RuAl (Pm-3m), vacancy-mediated silicon diffusion, on the Al sublattice, in a pair with one Al vacancy by DFT (r2SCAN) (remark: a structure wasn't relaxed in its final electronic state) => QTAIM charge of Si in the ground-state configuration 0.60 e, μ(Si) in the lowest-energy state 0.01 μB, defect relaxation volume in the ground state -3.0 Å³, shortest Si–Ru interatomic distance in the most stable configuration 2.49 Å, shortest Si–Al interatomic distance in the most stable configuration 3.00 Å
amorphous oxide of Ga and Zn in the atomic ratio 2:1, O atom (of those within 4 Å) whose 1s level changes most at an O vacancy holding one H (charge +1) by r2SCAN ΔSCF (remark: not checked against measurements; a learned potential made the glass; some sites include a lasting rearrangement of the glass) => site-to-site variation (1σ) in the O 1s core-level shift across 6 sites 0.70 eV
gaseous Al(N(CH3)2)2Br, 10 Pa in 100 Pa of N2 by unimolecular rate theory on ωB97M(2)//PBE0-D3(BJ) (remark: the same calculation in ωB97M-V missed its lab check on main-group rates) => log10 of the total unimolecular decomposition rate constant in s⁻¹ at 100 °C, one-step channels -11.8, log10 of the total unimolecular decomposition rate constant in s⁻¹ at 200 °C, one-step channels -6.4, log10 of the total unimolecular decomposition rate constant in s⁻¹ at 300 °C, one-step channels -2.9, log10 of the total unimolecular decomposition rate constant in s⁻¹ at 400 °C, one-step channels -0.4, decomposition temperature at a total one-step unimolecular rate of 0.01 s⁻¹ 335 °C
surface reaction Al(CH$_{3}$CH(CH$_{2}$)CH$_{3}$)2(ads) + CuCl(ads) → Al(CH$_{3}$CH(CH$_{2}$)CH$_{3}$)2Cl(ads) + Cu(ads) on θ-CuAl$_{2}$(001) with Al termination by harmonic transition-state theory on optB88-vdW//rev-vdW-DF2 (remark: the same calculation in rev-vdW-DF2 missed its lab check on barriers; the saddle has no imaginary mode on a rigid slab; the surface itself rearranges) => lg(k$_{f}$/s⁻¹) at 200 °C, site-normalised, unit coverages 6.6, lg(k$_{f}$/s⁻¹) at 300 °C, site-normalised, unit coverages 7.5, lg(k$_{f}$/s⁻¹) at 400 °C, site-normalised, unit coverages 8.1